DFT results

[r²SCAN] La2Ir3CoSi4 (P-4m2), Ba substituting for La, 1 in 6: lattice constant a = 4.093 Å, lattice constant c = 10.52 Å, mean distance from the doped site to its 16 nearest neighbours = 3.323 Å, change in volume per atom = 1.843 %
[r²SCAN] tetragonal Pt5NiP (P4/mmm), zinc substituting for nickel, 1 in every 4 substituted: density of states within about 0.4 eV of the Fermi level = 0.674 states/eV per atom, spin polarisation near the Fermi level = -32.25 %, largest spin moment on one atom = 1.252 μB